Calculated properties

Calculations on a sheet of ZrVS4 with r2SCAN+rVV10 yield a magnetic moment of 0.17 μB/atom.

Calculations on the (001) magnesium oxide surface (4.3 Å thick layer) with DFT (PBE) yield a γ_surf of 0.89 J m⁻². When it is measured, the surface energy is 1.2 J/m² ((001) face, extrapolated to 0 K, cleavage or contact angle).

With RPBE, we obtain for rutile SnO2 [P42/mnm] a theoretical electronic band gap of 0.00 eV. Experiment gives it a band gap of 3.6 eV (bulk).

With r2SCAN+D3(BJ), we obtain for a nanosheet of Zr2Hf3S10 [C2/m] (number of layers: 1) a ΔEf of -1.80 eV atom⁻¹.